Ge1 N2 Zn1 [R3m, #160], (11-20) surface plane, 4.8 Å film / BLYP / ionization energy 5.29 eV
LiCaAlF6 [P312], (11-20) surface, 7.5 Å film / PBE+D3 / ionization energy 8.59 eV
O5 Ta2, slab model of the (010) surface, about 13 Å thick / HSE03 / ionization energy 6.49 eV
rutile GeO2, (001) surface plane, 7.2 Å film / HSE06@PBE / ionization energy 8.33 eV
Ge1 Se1, C at the Ge position (C(Ge)) in a sheet, under +0.75% of biaxial strain in its plane, 1 in 16 / HSEsol / ionization energy 5.44 eV
pyrite-type ZnSe2 [Pa-3], (110) surface, 8.8 Å film / GGA-PBE / ionization energy 5.15 eV
Al1 O4 Ta1 [Pbcn, #60], (010) surface plane, 11.3 Å film / AM05 / ionization energy 6.90 eV
Pb3 S2 Se1 [P-3m1, #164], (11-20) surface plane, 4.2 Å film / HSE06 hybrid DFT / ionization energy 5.22 eV
W3Se5S, sheet / GGA-PBEsol (remark: doubtful) / ionization energy 5.13 eV
Bi1 Na1 Te2 [R3m, #160], (11-20) surface plane, 7.9 Å film / DFT-LDA / ionization energy 5.09 eV
As1 Ga1 In1 N1 [P3m1, #156], (11-20) surface plane, 3.8 Å film / DFT-LDA / ionization energy 5.48 eV
galena (PbS), (001) surface plane, 15.0 Å film / GGA-PBE / ionization energy 4.37 eV; vs measured: PbS (Fm-3m): ionisation energy = 5 eV (photoemission threshold)